DFT results

## silicon (001) (clean, 2x1 reconstruction), band of the bend of GeH bonded to three Si (2 modes per cell) at the reacting site after the step H2O(g) → OH* + H* (at neighbouring atoms of two dimers in one row (bare Ge and bare Ge)), 2.4 nm² surface cell
r2SCAN+rVV10 results
remark: the product may have lower forms
intensity-weighted mean harmonic frequency: 561 cm⁻¹
vibrational wavenumber in the harmonic approximation with hydrogen exchanged for deuterium: 399 cm⁻¹

## cubic boron monoarsenide, H_i-Si_B complex, charge 0, C3v symmetry, local vibrational mode: the 2nd highest of 4, a bend or wag of H across its bond to Si, 2-fold degenerate
HSE06 at r2SCAN's lattice results
vibrational wavenumber in the harmonic approximation using a cell with 64 sites and a single k point: 1124 cm⁻¹

## (0001) face of beta-Si3N4 carrying 6.0 NH2 sites and 6.0 NH sites per nm², band of the symmetric N-H stretch of NH2 bonded to Hf (2 modes per cell) at the reacting site after the step N-Hf(NH2)(NMe2)2* + NH3 → N-Hf(NH2)2(NMe2)* + HNMe2 (earlier: Hf(NMe2)4 binds at N-H and loses NMe2 as HNMe2, then NH3 replaces the grafted group's NMe2 with NH2, releasing HNMe2), 1.5 nm² surface cell
DFT (PBEsol) results
remark: such values missed their lab check in r2SCAN+rVV10; another conformer than in r2SCAN+rVV10; the product may have lower forms
intensity-weighted mean harmonic frequency: 3416 cm⁻¹

## low-cristobalite SiO2(101) (single-silanol coverage: 4.9 nm⁻²), band of the symmetric C-H stretch of CH3 bonded to N (6 modes per cell) at the reacting site before the step O-Mo(NMe2)3* → O-MoH(NMe2)2* + MeN=CH2 (earlier: Mo(NMe2)4 binds at O-H and loses NMe2 as HNMe2), 1.6 nm² surface cell
rev-vdW-DF2 results
remark: such values missed their lab check in r2SCAN+rVV10
intensity-weighted mean harmonic frequency: 2881 cm⁻¹

## bare ruthenium (0001) substrate, band of the C-C stretch of CH bonded to two C and Ru (mixed with the skeletal bend at Ru bonded to two C and 9 Ru; the 2nd highest in wavenumber of 3 such; one mode per cell) at the reacting site before the step C5H5* → C5H4* + H* (earlier: Cp is adsorbed alone), 1.0 nm² surface cell
r2SCAN+rVV10 results
remark: such values missed their lab check in r2SCAN+rVV10
vibrational frequency in the harmonic approximation: 1000 cm⁻¹
vibrational wavenumber in the harmonic approximation with hydrogen exchanged for deuterium: 958 cm⁻¹

## hydroxylated α-Al2O3(0001), with 15.3 bridging OH per nm², band of the skeletal bend at CH bonded to two C and Ru (mixed with the antisymmetric Ru-C stretch of CH bonded to two C and Ru; 2 modes per cell) at the reacting site after the step O-H* + RuCp2 → O-Ru(C5H5)* + CpH, 1.4 nm² cell
r2SCAN+rVV10 results
remark: such values missed their lab check in r2SCAN+rVV10; the product may have lower forms
intensity-weighted mean harmonic frequency: 579 cm⁻¹
vibrational wavenumber in the harmonic approximation with hydrogen exchanged for deuterium: 512 cm⁻¹

## hydroxylated (-111)-oriented monoclinic HfO2 surface with 2.3 × 10¹⁴ terminal and 2.3 × 10¹⁴ bridging OH per cm², band of the symmetric Si-Cl stretch of Cl bonded to Si (mixed with the Hf-O stretch of O bonded to Hf and Si; Si-Si stretch of Si bonded to three Cl and Si; the higher in wavenumber of 2 such; one mode per cell) at the reacting site after the step O-H* + Si2Cl6 → O-Si(SiCl3)Cl2* + HCl (SiCl3 = trichlorosilyl), 1.3 nm² surface cell
rev-vdW-DF2 results
remark: such values missed their lab check in r2SCAN+rVV10; the product may have lower forms
vibrational frequency in the harmonic approximation: 509 cm⁻¹

## bare GaN(10-10), band of the skeletal bend at N bonded to two C and two Ga (mixed with the skeletal bend at Ga bonded to four N; rock of CH3 bonded to N; the higher in wavenumber of 2 such; one mode per cell) at the reacting site after the step Hf(NMe2)4 → Hf(NMe2)3* + NMe2*, 1.0 nm² cell
rev-vdW-DF2 results
remark: the product may have lower forms
vibrational frequency in the harmonic approximation: 499 cm⁻¹

## a-InGaZnO4 (6.9 OH/nm²), band of the torsion of OH bonded to Mo (mixed with the bend of OH bonded to Mo; one mode per cell) at the reacting site after the step O-MoO2Cl* + H2O → O-MoO2(OH)* + HCl (earlier: MoO2Cl2 binds at O-H and loses Cl as HCl), 1.2 nm² surface cell
rev-vdW-DF2 results
remark: such values missed their lab check in r2SCAN+rVV10; one small patch, and a learned potential made the glass; the product may have lower forms
vibrational frequency in the harmonic approximation: 1225 cm⁻¹

## m-zirconium(IV) oxide, N_O-Mg_Zr complex, charge +3, at a 3-fold site of O, C1 symmetry, local vibrational mode: the 2nd highest of 3, mainly a stretch of O-N
r2SCAN meta-GGA results
remark: its lab check passed, but had no case like this
vibrational frequency in the harmonic approximation: 1210 cm⁻¹
harmonic vibrational frequency with the defect's ¹⁴N replaced by ¹⁵N: 1185 cm⁻¹
harmonic vibrational frequency with ¹⁸O substituted for ¹⁶O at an O site 1.27 Å from the defect N atom: 1189 cm⁻¹

## Si0.5Ge0.5(100), with OH on each dimer's Si and H on its Ge, on alternate sides of the row, band of the Hf-O stretch of O bonded to Hf and Si (mixed with the motion of the slab's own bonds; one mode per cell) at the reacting site after the step O-H* + Hf(NMe2)4 → O-Hf(NMe2)3* + HNMe2, 1.2 nm² surface cell
r2SCAN+rVV10 results
remark: one random arrangement of the alloy; the product may have lower forms
vibrational frequency in the harmonic approximation: 453 cm⁻¹
vibrational wavenumber in the harmonic approximation with hydrogen exchanged for deuterium: 452 cm⁻¹

## zinc-blende InP [F-43m], P on In's site next to P on In's site, charge -2, C1 symmetry, local vibrational mode: the 2nd highest of 10 found about its light atoms
HSE06 at r2SCAN's lattice results
remark: further local modes may be missing
vibrational wavenumber in the harmonic approximation using a cell with 64 sites and a single k point: 477 cm⁻¹